First-principles data

| crystal | space group | method | calculated least direct gap [eV] |
|---|---|---|---|
| Nb2SeSBr2 | Imm2, orthorhombic | DFT-r2SCAN | 0.31 |